Q: What does r²SCAN give for Mg2PbSeS2 [C2/m]?
A: The atomic volume is 21.5 Å3/atom.

Task: estimate the PET-OMat-S (machine-learned potential) result for BaIr2Cd [R-3m] (remark: without LO-TO splitting).
Answer: highest optical phonon frequency at Γ 214 cm-1

Task: estimate the HSE12s result for BaMgAg2V2O8 [P-3] (+2.25% strain along the [1-100] axis, no transverse cell relaxation).
Answer: lowest zone-center optical phonon frequency (negative if imaginary) 36.80 cm-1

Q: What does HSE06 give for Sr3LaY3O9 [R3]?
A: The theoretical lowest direct bandgap is 5.035 eV.

Q: What does r²SCAN give for MgCd2HgS4 [Amm2]?
A: The density is 4.830 g/cm3, the mean NN distance is 2.503 Å, the lattice constant a is 4.134 Å, the lattice parameter b is 8.243 Å, the unit cell dimension c is 11.66 Å and the mean S-site bond distance (CN = 4) is 2.528 Å.

Q: What does PBEsol give for Fr2CuBr5 [P4/mmm]?
A: The electronic density of states near the Fermi level (within about 0.2 eV) is 0.540 states/eV per atom, the Hill shear modulus is 6.98 GPa, the Young's modulus (Voigt–Reuss–Hill average) is 17.45 GPa, the second-order elastic constant C11 is 19.05 GPa, the second-order elastic constant C12 is 4.36 GPa and the second-order elastic constant C13 is 8.76 GPa.

Q: What does PBEsol give for ScAgS2 [P-42_1m]?
A: The E_f is -1.24 eV atom⁻¹.

Q: What does r²SCAN give for Ba2SiO4 [Fddd] (in the Sr2SiO4 lattice)?
A: The mean NN distance is 1.861 Å and the mean Ba-site bond distance (CN = 6) is 2.553 Å.

Task: estimate the AM05 result for BaCaBeN2 [Cmcm] (remark: doubtful: the cell and its end members may not have kept one structure).
Answer: E_mix (ref. Ba2BeN2 and Ca2BeN2, both I4/mmm) 75.78 meV atom⁻¹

Q: What does HSE06 give for NbVN2 [P3m1]?
A: The E_f is -0.82 eV atom⁻¹.

Q: What does MS-PBEl give for Cr4IrRh3 [I4/mmm] (remark: doubtful: the cell and its end members may not have kept one structure)?
A: The E_mix (ref. CrRh and CrIr, both P4/mmm) is -4.726 meV atom⁻¹.

Task: estimate the PBEsol result for Pb2BiNbO6 [C2/m].
Answer: hole effective mass (harmonic mean over directions) 0.486 m₀, Hill shear modulus 34.09 GPa, Young's modulus (Voigt–Reuss–Hill average) 93.55 GPa, Poisson's ratio (Voigt–Reuss–Hill average) 0.372 and longitudinal wave speed cL in a polycrystal 4.292 km s⁻¹

Task: estimate the MS2 result for CaPdTe [F-43m] (remark: doubtful: it includes the strain energy of another functional's geometry).
Answer: E_f -1.05 eV atom⁻¹

Q: What does PET-OMat-S (machine-learned potential) give for Fe5W3 [R32]?
A: The B0 is 217 GPa.

Q: What does HSE06 give for H4PbNCl3 [R3]?
A: The theoretical band gap Eg is 3.50 eV.

Task: estimate the r²SCAN result for MgHf2In [Fm-3m].
Answer: atomic volume 21.0 Å3/atom